Calculated properties

[transition-state theory on HSE06-D3(BJ)//r2SCAN+rVV10 with a ωB97M-V cluster correction] H-passivated Si(111), reaction Si2H6(g) + H* → Si2H5* + H2(g) (exchange with a surface group; the molecule's Si atom gives one of its own H atoms to the leaving group, and takes the surface's) at a surface Si atom, 1.15 nm² cell (remark: not checked against measurements): common logarithm of the rate coefficient in s⁻¹ for reaction from the adsorbed state at T = 800 °C = 3.6
[transition-state theory on ωB97M-V//r2SCAN+rVV10] low-cristobalite SiO₂(101) with 4.9 single silanol groups per square nanometre, reaction O-Mg(C5H5)* + H2O → O-Mg(OH)* + CpH (co-reactant's ligand exchange; following O-H* + MgCp2 → O-Mg(C5H5)* + CpH; the grafted Mg is bonded to one O and one OH of the surface), 1.63 nm² cell (remark: r2SCAN+rVV10 missed its lab check on barriers; the products lie above the transition state): log10 of the rate coefficient in s⁻¹ for crossing the barrier out of the adsorbed state at 400 °C = 7.3
[transition-state theory on RPBE//r2SCAN+rVV10] 2×1-reconstructed clean Si(001) surface at −1.5% biaxial in-plane strain, reaction Ge (second layer) + Si (top layer) → Ge (top layer) + Si (second layer) (direct exchange between the top two layers; the two bonded atoms swap places directly, with no adatom or vacancy to help), 2.29 nm² cell (remark: not checked against measurements; a bare dimer is flat rather than buckled in some state): base-10 logarithm of the barrier-crossing rate constant in s⁻¹ at 400 °C = 3.8, base-10 logarithm of the barrier-crossing rate constant in s⁻¹ at 600 °C = 6.0, base-10 logarithm of the barrier-crossing rate constant in s⁻¹ at 800 °C = 7.4, base-10 logarithm of the barrier-crossing rate constant in s⁻¹ at 1000 °C = 8.3